La3O6Pd (R-3, rhombohedral) by r2SCAN → average vibrational frequency of the lanthanum atoms 139 cm⁻¹, average vibrational frequency of the palladium atoms 199 cm⁻¹, average vibrational frequency of the oxygen atoms 351 cm⁻¹
Ba3Sr2CaTe6 (C2/m) by HSE06 with spin–orbit coupling → intrinsic σ/τ at 900 K 3.3e-05 ×10¹⁸ per Ω m s
stannite-type Cu2HgSnTe4, evaluated at temperature T = 300 K by r²SCAN+rVV10 → frequency at which the normalised accumulated lattice thermal conductivity reaches 50% 23 cm⁻¹, frequency at which the normalised accumulated lattice thermal conductivity reaches 90% 73 cm⁻¹
Ge3PtSr (I4mm, tetragonal) by r2SCAN → rms atomic displacement of strontium per Cartesian direction at 298 K 0.096 angstrom, rms atomic displacement of platinum per Cartesian direction at 298 K 0.078 angstrom, rms atomic displacement of germanium per Cartesian direction at 298 K 0.089 angstrom
A15 Mo3Si (Pm-3n, cubic) by r2SCAN → ωp 5.8 eV, vF,rms 0.66 ×10⁶ m/s, total density of states at EF (spin up + spin down) 0.44 per eV per atom, λe-ph 0.43, transport electron-phonon coupling constant 0.41, λtr-weighted median phonon energy 25 meV
Br3RhTe6 (R-3c, rhombohedral), evaluated at temperature T = 300 K by r²SCAN+rVV10 → median mean free path (MFP) of heat-conducting phonons 14 nm, median speed of heat-carrying phonons 1.4 km s⁻¹, median phonon scattering time for heat-carrying modes 9.5 ps
BiCuO3 (Pnma, orthorhombic), evaluated at temperature T = 300 K by r2SCAN → κL along a 4.0 W/mK, lattice contribution to the b-axis thermal conductivity 6.7 W/mK, lattice thermal conductivity κl in the c direction 3.7 W/mK
hexagonal InMnO3 (P6_3cm, hexagonal), evaluated at temperature T = 600 K by r²SCAN+U → median mean free path (MFP) of heat-conducting phonons 14 nm, median speed of heat-carrying phonons 3.3 km s⁻¹, median phonon scattering time for heat-carrying modes 3.3 ps
InLa2O6Y (P2_1/c, monoclinic) by r2SCAN → ω_max 612 cm⁻¹, mean phonon frequency 279 cm⁻¹, first-moment Debye temperature 536 K, maximum phonon gap width Δω_max 39 cm⁻¹, vibrational zero-point energy 52.0 meV atom⁻¹, specific heat cv at 298 K 0.362 J/g·K
N2O11Zr7 (P1, triclinic) by r2SCAN → highest polar LO phonon frequency 784 cm⁻¹
ZnIn2Se3S (P1), holes by HSE06 with spin–orbit coupling → Seebeck coefficient S at T = 300 K and doping concentration 1e+18 cm⁻³ 449 uV/K, Seebeck coefficient S at T = 300 K and doping concentration 1e+19 cm⁻³ 263 uV/K, Seebeck coefficient S at T = 300 K and doping concentration 1e+20 cm⁻³ 134 uV/K, Seebeck coefficient S at T = 300 K and doping concentration 1e+21 cm⁻³ 53 uV/K
Cr2O7Y2 (I4_1/a, tetragonal) by r²SCAN+U and HSE06 → electronic part of the relative permittivity (εel) 5.89, ε0 − ε∞ 37.4, RI 2.43, double refraction 0.005, sub-gap reflectivity R 0.173, electronic polarisability 18.2 Å³ per formula unit
wurtzite BeO by r2SCAN → temperature coefficient of the valence band edge at 300 K (fixed lattice) 0.15 meV/K, zero-point renormalization of the valence band maximum at fixed lattice parameters 398 meV, fixed-lattice ΔE_VBM(300 K) 415 meV
HgSe2Zn (Cm, monoclinic), mobile electrons by r²SCAN with spin–orbit coupling (remark: The undoped crystal's own electrons and holes change the coefficient by 10 μV/K or more up to 10¹⁸ per cm³ at 900 K, and the second set's often at heavier doping and lower temperature too. Those values hang on the gap, and on giving electrons and holes the same relaxation time. r2SCAN usually makes a gap too narrow. HSE06 gives these bands a gap of 0.84 eV) → Seebeck coefficient S at T = 300 K and doping concentration 1e+18 cm⁻³ -135 uV/K, Seebeck coefficient S at T = 300 K and doping concentration 1e+19 cm⁻³ -45 uV/K
BiCu2O2S2Y (P4mm, tetragonal) by r2SCAN → specific heat cv at 298 K 0.341 J/g·K
Hf3N4 (C2/m, monoclinic), evaluated at temperature T = 600 K by r2SCAN → percentage ratio of third-order to harmonic forces under classical thermal sampling 16, four-phonon scattering as a percentage of all scattering of heat-carrying phonons 10, percentage of lattice thermal conductivity from wave-like tunnelling 8